DFT results

An O atom (neighbours Ga at 1.84 Å (which has 4 O), Ga at 1.89 Å (3 O), In at 2.48 Å (6 O); 2.78 Å from the defect) at interstitial H (charge -1; as H on metal; nearest metals Ga at 1.6 Å, Ga at 2.9 Å, In at 3.4 Å, In at 3.4 Å and Ga at 3.5 Å) in amorphous In-Ga oxide (In:Ga = 1:5) was studied in HSE06 on r²SCAN geometries (remark: such values missed their lab check; a learned potential made the glass; usually not the lowest form at this charge), where its quadrupole coupling C_Q of ¹⁷O equals 5.49 MHz and its field-gradient asymmetry η equals 0.36.

Within r2SCAN, an O atom (of a hydroxyl; neighbours Ga at 1.92 Å (which has 5 O), Zn at 2.04 Å (5 O); H at 0.963 Å; 0.96 Å from the defect) at interstitial H (charge -1; as a hydroxyl; nearest metals Zn at 2.5 Å, Ga at 2.5 Å, Ga at 2.5 Å, Ga at 2.6 Å and Ga at 2.8 Å) in amorphous gallium-zinc oxide (5:1 Ga:Zn) (remark: such values missed their lab check; a learned potential made the glass; metals trap two of the electrons; includes a lasting rearrangement of the glass) is found to have a quadrupole coupling C_Q of ¹⁷O of -7.33 MHz and a field-gradient asymmetry η of 0.83.

An O atom (bonded to 4 In at 2.11 to 2.28 Å) (the lower in coupling of 2 such) in amorphous indium-zinc oxide (2:1 In:Zn) (sample 4, generated by quenching, no defect introduced) was studied in r2SCAN (remark: such values missed their lab check; a learned potential made the glass), where its quadrupole coupling C_Q of ¹⁷O equals 1.79 MHz and its field-gradient asymmetry η equals 0.77.

An O atom (bonded to 2 Ga and 1 Zn; 3.11 Å from the defect) at an O vacancy (charge +2; the missing O was bonded to 2 Ga and 2 Zn; nearest metals Ga at 2.2 Å, Zn at 2.4 Å, Zn at 2.5 Å, Ga at 2.6 Å and Ga at 3.2 Å) in amorphous gallium-zinc oxide (1:1 Ga:Zn) was studied in LAK on r²SCAN geometries (remark: such values missed their lab check; a learned potential made the glass), where its quadrupole coupling C_Q of ¹⁷O equals 4.69 MHz.

An O atom (bonded to 1 In and 2 Ga at 1.83 to 2.04 Å) in amorphous In-Ga-Zn oxide (In:Ga:Zn = 2:3:1) (defect-free, quenched sample 6) was studied in r2SCAN (remark: such values missed their lab check; a learned potential made the glass), where its quadrupole coupling C_Q of ¹⁷O equals 4.58 MHz and its field-gradient asymmetry η equals 0.63.

Within r2SCAN, an O atom (bonded to 2 In and 1 Ga at 1.84 to 2.12 Å) in amorphous In-Ga oxide (In:Ga = 1:2) (defect-free, quenched sample 4) (remark: such values missed their lab check; a learned potential made the glass) is found to have a quadrupole coupling C_Q of ¹⁷O of 5.82 MHz and a field-gradient asymmetry η of 0.38.

Within HSE06 on r²SCAN geometries, an O atom (bonded to 4 In at 2.10 to 2.27 Å) in amorphous indium-zinc oxide (5:1 In:Zn) (sample 4, generated by quenching, no defect introduced) (remark: such values missed their lab check; a learned potential made the glass) is found to have a quadrupole coupling C_Q of ¹⁷O of 2.60 MHz.

Within r2SCAN, an O atom (bonded to 3 In and 1 Ga; to 3 In and 2 Ga without the defect; 2.93 Å from the defect) at an O vacancy (charge +2; the missing O was bonded to 3 Ga; nearest metals Ga at 2.2 Å, Ga at 2.5 Å, Ga at 2.6 Å, Ga at 2.8 Å and Ga at 3.1 Å) in amorphous indium-gallium oxide (2:1 In:Ga) (remark: such values missed their lab check; a learned potential made the glass; the structure isn't a minimum in HSE06) is found to have a quadrupole coupling C_Q of ¹⁷O of 2.30 MHz and a field-gradient asymmetry η of 0.79.

Within r2SCAN, an O atom (bonded to 3 In and 1 Ga at 2.07 to 2.27 Å) in amorphous In-Ga-Zn oxide (In:Ga:Zn = 3:2:1) (defect-free, quenched sample 7) (remark: such values missed their lab check; a learned potential made the glass) is found to have a quadrupole coupling C_Q of ¹⁷O of 2.70 MHz and a field-gradient asymmetry η of 0.55.

Within LAK on r²SCAN geometries, an O atom (bonded to 2 Ga and 1 Zn; 3.12 Å from the defect) at an O vacancy holding one H (charge +1; as H on metal; the missing O was bonded to 3 Ga; nearest metals Ga at 1.8 Å, Ga at 1.9 Å, Ga at 2.8 Å, Ga at 3.5 Å and Ga at 3.7 Å) in amorphous gallium-zinc oxide (2:1 Ga:Zn) (remark: such values missed their lab check; a learned potential made the glass; includes a lasting rearrangement of the glass) is found to have a quadrupole coupling C_Q of ¹⁷O of 5.62 MHz.

An O atom (neighbours Ga at 1.83 Å (which has 5 O), Ga at 1.92 Å (5 O), Ga at 1.93 Å (5 O); 2.35 Å from the defect) at interstitial H (charge -1; as H on metal; nearest metals Ga at 1.6 Å, Ga at 2.0 Å, Ga at 2.7 Å, Ga at 2.9 Å and Ga at 2.9 Å) in am-Ga2O3 was studied in r2SCAN (remark: such values missed their lab check; a learned potential made the glass; usually not the lowest form at this charge), where its quadrupole coupling C_Q of ¹⁷O equals 5.36 MHz and its field-gradient asymmetry η equals 0.14.

An O atom (bonded to 1 In and 2 Ga at 1.87 to 2.13 Å) in amorphous oxide with a metal composition of In:Ga:Zn = 1:4:1 (sample 5, generated by quenching, no defect introduced) was studied in r2SCAN (remark: such values missed their lab check; a learned potential made the glass), where its quadrupole coupling C_Q of ¹⁷O equals 5.83 MHz and its field-gradient asymmetry η equals 0.70.

An O atom (of a hydroxyl; neighbours Zn at 2.01 Å (which has 4 O), Zn at 2.10 Å (4 O), In at 2.15 Å (5 O); H at 0.997 Å; 1.0 Å from the defect) at interstitial H (charge +1; as a hydroxyl; nearest metals Zn at 2.4 Å, Zn at 2.4 Å, Zn at 2.5 Å, Zn at 2.6 Å and Zn at 2.7 Å) in amorphous indium-zinc oxide (1:5 In:Zn) was studied in r2SCAN (remark: such values missed their lab check; a learned potential made the glass; includes a lasting rearrangement of the glass), where its quadrupole coupling C_Q of ¹⁷O equals -4.15 MHz and its field-gradient asymmetry η equals 0.32.

Within HSE06 on r²SCAN geometries, an O atom (bonded to 1 Ga and 3 Zn; 3.51 Å from the defect) at interstitial H (charge -1; as H on metal; nearest metals Zn at 1.5 Å, Zn at 1.8 Å, Zn at 1.9 Å, Zn at 2.9 Å and Zn at 3.4 Å) in amorphous oxide with a metal composition of In:Ga:Zn = 2:1:3 (remark: such values missed their lab check; a learned potential made the glass; usually not the lowest form at this charge; includes a lasting rearrangement of the glass) is found to have a quadrupole coupling C_Q of ¹⁷O of -2.72 MHz.

An O atom (bonded to 3 Ga; 3.26 Å from the defect) at interstitial H (charge +1; as a hydroxyl; nearest metals Ga at 2.5 Å, Zn at 2.5 Å, Zn at 2.6 Å, In at 2.8 Å and Ga at 3.0 Å) in amorphous oxide with a metal composition of In:Ga:Zn = 1:2:1 was studied in r2SCAN (remark: such values missed their lab check; a learned potential made the glass), where its quadrupole coupling C_Q of ¹⁷O equals 6.37 MHz and its field-gradient asymmetry η equals 0.15.